DFT results

Calculations on the reaction O-BMe2* + O3 → O-BMe(OOOMe)* (oxidant's insertion; following O-H* + BMe3 → O-BMe2* + CH4; the grafted B is bonded to one O of the surface) on silanol-terminated SiO₂(101) in the α-cristobalite structure, αOH = 4.9 OH/nm² (single silanols only) (lateral cell area of 1.63 nm²) with transition-state theory on r²SCAN+rVV10 (remark: not checked against measurements; a barrierless path may exist; a lower path may exist; one determinant describes ozone poorly; other bonds change too) yield a log10 of the reaction rate per free site in s⁻¹ from the gas at 1 Torr and 100 °C of 2.8, a log10 of the reaction rate per free site in s⁻¹ from the gas at 1 Torr and 200 °C of 2.6, a log10 of the reaction rate per free site in s⁻¹ from the gas at 1 Torr and 300 °C of 2.5, a log10 of the reaction rate per free site in s⁻¹ from the gas at 1 Torr and 400 °C of 2.4, a log10 of the rate constant in s⁻¹ from the adsorbed state at 100 °C of 8.6 and a log10 of the rate constant in s⁻¹ from the adsorbed state at 200 °C of 9.1. Calculations on the reaction SnH4(g) + H* → SnH3* + H2(g) (exchange with a surface group; the two bonds swap partners) at a surface Ge atom on hydrogen-terminated Ge(001)-2×1 surface (lateral cell area of 2.56 nm²) with transition-state theory on r²SCAN+rVV10 (remark: not checked against measurements) yield a log10 of the reaction rate per free site in s⁻¹ from the gas at 1 Torr and 300 °C of -10.3, a log10 of the reaction rate per free site in s⁻¹ from the gas at 1 Torr and 400 °C of -8.3, a log10 of the reaction rate per free site in s⁻¹ from the gas at 1 Torr and 500 °C of -6.8, a log10 of the rate constant in s⁻¹ from the adsorbed state at 300 °C of -2.4, a log10 of the rate constant in s⁻¹ from the adsorbed state at 400 °C of -0.3 and a log10 of the rate constant in s⁻¹ from the adsorbed state at 500 °C of 1.3.